{"compound": "Al5GaO9", "space_group": "No. 12", "system": "(100) surface", "method": "the study of adsorption in HSE06+D4 (starting from r2SCAN's structures)", "HSE06-D4 Ead of F [eV]": 2.40}